Calculated properties

Task: estimate the ωB97M-V//ωB97X-D3(BJ) result for the gas-phase dissociation AsH(OH)⁺ → As(OH)⁺ + H (remark: not checked against measurements).
Answer: energy change on dissociation at 0 K 2.88 eV

Task: estimate the ωB97M-V//ωB97X-D3(BJ) result for the gas-phase dissociation MoCl(NMe2)⁺ → Mo(NMe2)⁺ + Cl (remark: not checked against measurements).
Answer: energy change on dissociation at 0 K 3.82 eV

Task: estimate the ωB97M-V//ωB97X-D3(BJ) result for the gas-phase dissociation MnO2⁺ → MnO⁺ + O (remark: not checked against measurements; unsure, as CCSD(T) disagrees; the double hybrid and the other functionals disagree; a ground state's spin is unsure; spin-contaminated).
Answer: energy change on dissociation at 0 K 2.06 eV

Q: What does ωB97M-V//ωB97X-D3(BJ) give for the gas-phase dissociation (CF3)2C=CH2⁺ → CF3C(CF2)CH2⁺ + F (parent molecule: hexafluoroisobutene) (remark: not checked against measurements)?
A: The energy change on dissociation at 0 K is 1.62 eV.

Q: What does ωB97M-V//ωB97X-D3(BJ) give for bond cleavage in gaseous GeHF2Cl⁻ yielding GeF2Cl⁻ and a neutral H atom (remark: not checked against measurements)?
A: The energy change on dissociation at 0 K is 0.64 eV.

Task: estimate the ωB97M-V//ωB97X-D3(BJ) result for bond scission of CoF⁺ in vacuum leading to separated Co⁺ and F (remark: not checked against measurements).
Answer: energy change on dissociation at 0 K 3.41 eV

Task: estimate the ωB97M-V//ωB97X-D3(BJ) result for TeO(OH)2⁺ → TeO(OH)⁺ + OH (gas phase) (remark: not checked against measurements).
Answer: energy change on dissociation at 0 K 1.96 eV

Q: What does ωB97M-V//ωB97X-D3(BJ) give for the gas-phase dissociation PH2(OiPr)⁺ → PH(OiPr)⁺ + H (remark: not checked against measurements)?
A: The energy change on dissociation at 0 K is 2.14 eV.

Task: estimate the ωB97M-V//ωB97X-D3(BJ) result for MoBr2(CO)4⁺ → MoBr2(CO)3⁺ + CO (gas phase) (remark: not checked against measurements).
Answer: energy change on dissociation at 0 K 1.19 eV

Q: What does ωB97M-V//ωB97X-D3(BJ) give for the gas-phase dissociation InMe2(NCO)⁻ → InMe(NCO)⁻ + CH3 (remark: not checked against measurements)?
A: The energy change on dissociation at 0 K is 1.44 eV.

Task: estimate the ωB97M-V//ωB97X-D3(BJ) result for the gas-phase dissociation C2F5CN⁻ (much stretched) → CF2CN + CF3⁻ (parent molecule: pentafluoropropionitrile) (remark: not checked against measurements).
Answer: energy change on dissociation at 0 K 2.33 eV

Q: What does ωB97M-V//ωB97X-D3(BJ) give for the gas-phase dissociation Hf(vinyl)(OMe)3⁺ → Hf(vinyl)(OMe)2 + OCH3⁺ (rearranged) (remark: not checked against measurements)?
A: The energy change on dissociation at 0 K is 4.22 eV.